First-principles data

Compound & Symmetry & System & Functional & Cell volume per atom [A^3/atom] \\
\hline
Ga$_{2}$BN$_{3}$ & R3 & - & DFT-PBEsol & 9.3 \\
MnFe3Ge8 & C222 & +1% uniaxial strain along [010] & PET-OMat-S (machine-learned potential) & 14.7 \\
ordered Sn$_{0.8}$Ge$_{0.2}$SSe & P3m1 & (0001)-plane biaxial strain: -3% & PBE+D3(BJ) & 22.5 \\
magnesium zinc selenide MgZn$_{5}$Se$_{6}$ & P3m1 & - & SevenNet-0 (machine-learned potential) & 24.2 \\
ordered ZnSe$_{0.5}$Te$_{0.5}$ & R3m & (0001)-plane biaxial strain: +1.2% & PET-MAD-S 1.6 (machine-learned potential) & 26.0 \\
rhodium selenide Rh$_{2}$Se$_{3}$ & R$\bar{3}$c & at p = 1.5 GPa & DFT (r2SCAN) & 18.8 \\
lithium niobium selenide Li$_{2}$NbSe$_{2}$ & P$\bar{4}$m2 & (001)-plane biaxial strain: +2.4% & BLYP & 22.6 \\
neodymium yttrium vanadium boride NdYV$_{8}$B$_{2}$ & P6/mmm & - & DFT-PBE & 15.4 \\